First-principles data

crystal & space group & system & functional & remark & result \\
\hline
Cd2ZnTe3(33-1) surface & Cc, monoclinic & Cd2ZnTe3 termination above Cd2ZnTe3, from the bulk band edges & r²SCAN+rVV10 & - & electron affinity 4.14 eV \\
TaxMo1−xSi2 (x = 0.722) & P6222, hexagonal & random mixed crystal & r²SCAN & Its Ta was calculated without spin, though such an ion may have a moment. In our three tests the state with spin was the lower, so these values may be a wrong state's & heat of mixing 9.8 meV per atom; interaction parameter Ω 0.146 eV per shared site; density 8.38 g/cm3; volume in excess of the Vegard's law prediction 0.0 % \\
NdMnPO(101) surface & P4/nmm, tetragonal & P termination above MnO & r²SCAN & - & displacement of surface phosphorus atoms away from the middle of the slab -0.10 Å \\
ZrRu3C & Pm-3m & (111) surface, ending in C over ZrRu3 and, on the other side, ending in ZrRu3 over C & r²SCAN & - & mean surface excess energy per unit area 2.71 J/m^2; half the trace of the mean surface stress tensor (tensile positive) 1.8 N/m \\
Ruddlesden–Popper Ca3Mn2O7(110) surface & Cmc21, orthorhombic & O (out of CaO) termination above Ca (out of CaO) and O & r²SCAN+U & - & local magnetic moment of the topmost Mn atoms 2.38 μB \\
InSb2S4Cl(20-1) surface & C2/m, monoclinic & S termination above S, 2 Sb (out of Sb2Cl) and 2 S, from the bulk band edges & HSE & - & electron affinity 4.25 eV \\
CuPt-ordered Ga2AsP & R3m & (11-20) surface, ending in Ga2AsP over Ga2AsP & r²SCAN & - & lowest empty surface level below the bottom of the conduction band 0.30 eV; mean of the two principal surface stresses (tension positive) 0.6 N/m \\
CaLa2Cu2O6 & I4/mmm, tetragonal & neutral copper monovacancy (VCu), μ_Cu at the Cu-rich limit & r²SCAN & - & unrelaxed defect formation energy 2.58 eV \\
BaPdTe & I41md, tetragonal & antimony-for-tellurium substitution (SbTe), in the growth environment that most promotes this defect & r²SCAN+rVV10 with HSE06 band edges & further charges may be stable & formation energy for EF in the middle of the band gap 1.01 eV \\
Zn3O(SO4)2 & P21/m, monoclinic & hydrogen at an interstitial site (H_i), in the growth environment that most promotes this defect & r²SCAN with HSE06 band edges & - & energy of formation for net charge +1 with the electron chemical potential at the VBM -1.75 eV; energy of formation for net charge -1 with the electron chemical potential at the VBM 5.98 eV \\
struvite (NH4MgPO4·6H2O) & - & lithium-for-magnesium substitution (LiMg) & HSE & further charges may be stable & (+/-) thermodynamic transition level above the valence band edge 1.24 eV; (+/-) thermodynamic transition level below the conduction band edge 5.48 eV \\
monoclinic ZrO2 & - & fluorine–hafnium complex (F_i–Hf_Zr) & HSE & Hf_Zr–F_i(+1) can rearrange into a lower defect; Hf_Zr–F_i can rearrange into a lower defect; F_i(+1) can rearrange into a lower defect; F_i can rearrange into a lower defect & complex binding energy (isolated defects minus complex) for Hf_Zr^× + F_i^• -> (Hf_Zr–F_i)^• 0.01 eV \\
GdxY1−xAlO3 (x = 0.625) & Pnma, orthorhombic & random mixed crystal & r²SCAN & - & mean abs. μ_spin in Gd spheres 6.86 μB \\
MgZnSi2As4(101) surface & I-4, tetragonal & a half-occupied layer of As termination above Zn, from the bulk band edges & HSE & - & electron affinity 3.31 eV \\
Mg13Ir3(11-20) surface & R-3c, rhombohedral & 2 Mg termination above Ir, 2 Mg and Mg & r²SCAN & - & E_vac − EF 3.49 eV \\
2H-MoTe2 & - & nitrogen-for-tellurium substitution (NTe) & HSE & - & (0/-) thermodynamic transition level above the valence band edge 0.55 eV; (0/-) thermodynamic transition level below the conduction band edge 0.65 eV \\